Simulation summary

Formula	Theory	Remark	Log10 of the forward rate constant in s⁻¹ (200 °C)	Log10 of the forward rate constant in s⁻¹ (300 °C)	Log10 of the forward rate constant in s⁻¹ (400 °C)	Log10 of the backward rate constant in s⁻¹ (300 °C, per site at unit coverages)	Log10 of the reaction probability per collision from the gas (300 °C)
loss of one Cl atom from adsorbed BH₂Cl to the Cu(111) surface, leaving BH₂* and Cl*	harmonic transition-state theory on r2SCAN+rVV10//rev-vdW-DF2	the same calculation in rev-vdW-DF2 missed its lab check on barriers	10.2	10.7	11.0	9.7	0.0